Simulation summary

LaZn2GaGe (Cmme), Sb substituting for Ge, 1 in 6 by HSE06 => substitution energy 0.4 eV
In$_2$Al$_2$PSb$_3$ (Pm), Ge at the Sb position (Ge$_\text{Sb}$) (site 1 of 3), site fraction 1/12 by r2SCAN (remark: doubtful) => substitution energy 0.5 eV